Simulation summary

Sr2InTaO6 (I4/m) | r2SCAN meta-GGA | conduction-band density-of-states effective mass 1.1 mₑ | NC (300 K) 2.7e+19 cm^-3 | splitting between the lowest and second-lowest conduction bands 0.20 eV | hole effective mass 2.7 mₑ | hole density-of-states effective mass 9.9 mₑ | effective density of states in the valence band at 300 K 7.8e+20 cm^-3